tetragonal Hf₂Ti₄NbN₇ (space group I4mm, #107)
functional: TM
average DOS within approximately ±0.4 eV of the Fermi level: 0.411 states/eV per atom

tetragonal Mg₆RhAg (space group I4/mmm, #139)
functional: HSE
theoretical energy gap: 0.00 eV

tetragonal TiPd₈ (space group I4/mmm, #139)
functional: MS-PBEl
average DOS within approximately ±0.2 eV of the Fermi level: 0.976 states/eV per atom

Bi3SbTe2 (space group C2/c)
functional: r²SCAN
remark: doubtful: it relaxed to a cell whose proportions differ from the given one's by over 8%
minimum optical phonon frequency ω_min at the Γ point (imaginary modes negative): 29.42 1/cm

orthorhombic Au₆CuAl₂ (space group Fmmm, #69), (001) face, 12.4 Å thick film
functional: EAM (force field)
surface energy σ: 0.99 J m-2

orthorhombic CaCr₂B₆ (space group Immm, #71)
functional: r²SCAN
lattice parameter a: 3.029 Å
unit-cell edge length b: 6.556 Å
c: 8.269 Å
calculated density: 4.225 g cm⁻³
mean nearest-neighbor separation: 1.953 Å
mean nearest-neighbour (NN) distance of chromium for a coordination number of 10: 2.173 Å

cubic NbIrPb (space group F4̄3m, #216)
functional: r²SCAN
V/N: 20.7 A^3/atom

hexagonal EuHg₃ (space group P6₃/mmc, #194)
functional: r²SCAN
remark: not the ground state
minimum optical phonon frequency ω_min at the Γ point (imaginary modes negative): 15.96 1/cm

monoclinic Mg₂Cd₄Se₃Te₃ (space group Cm, #8), Sb_Mg defect (next to 3 Se and 1 Te), sublattice concentration 1/6
functional: PET-OMat-S+D3(BJ) (machine-learned potential)
substitution energy E_sub: 3.10 eV

KAlS2 (space group C2), Pb substituting for Al (site 2 of 2), 1 in 8
functional: mBJ
total magnetization of the cell: 1 Bohr magnetons
largest single-site spin moment (m_max): 0.294 Bohr magnetons

monoclinic TaWMo₃S₁₀ (space group Cm, #8), 2D form, 1L nanosheet
functional: DFT-LDA
theoretical energy gap: 0.00 eV

MgGa2Te4 (space group I-42m)
functional: HSE
theoretical minimum direct band gap: 1.360 eV